{"formula": "triuranium silicide", "sg": "I4/mmm", "xc": "PBEsol+SOC", "density of states within about 0.2 eV of the Fermi energy [states/eV per atom]": 2.187, "relative energy vs. the Pm-3m polymorph [meV/atom]": -32.78}
{"formula": "RbMg4Bi3", "sg": "P4/mmm", "xc": "GGA-PBEsol", "ΔE_f [eV/atom]": -0.37}
{"formula": "AuCu2GeTe4", "sg": "Fmm2", "xc": "HSE", "calculated VBM–CBM gap [eV]": 0.00}
{"formula": "AuPTe", "sg": "Cm", "case": "+2.4% uniaxial deformation along [010]", "xc": "WC", "remark": "doubtful: the k-mesh, or the interpolation on it, may be too coarse", "density of states within about 0.2 eV of the Fermi energy [states/eV per atom]": 0.304}
{"formula": "AgAl3P2Se2", "sg": "P-4m2", "xc": "PET-OMat-S (machine-learned potential)", "volume per atom [Å³ per atom]": 23.0}
{"formula": "LuCuO3", "sg": "Pbcm", "case": "+1.5% shear strain between [010] and [001]", "xc": "GGA-PBEsol", "onset energy of strong light absorption (abs. coeff. 10/μm) [eV]": 1.274, "reflectance (589 nm) [%]": 33.12, "index of refraction n for 589 nm light": 2.287, "extinction coefficient κ (λ = 589 nm)": 1.695, "index of refraction n for 193 nm light": 2.147, "extinction coefficient κ (λ = 193 nm)": 0.681}
{"formula": "U2Ir2Sn", "sg": "P4/mbm", "xc": "r²SCAN", "remark": "doubtful: it includes the strain energy of another functional's geometry", "ΔE_f [eV/atom]": -0.65}
{"formula": "SnZnSe2", "sg": "P63mc", "xc": "rev-vdW-DF2", "remark": "doubtful", "CBM effective mass [m_0]": 0.18}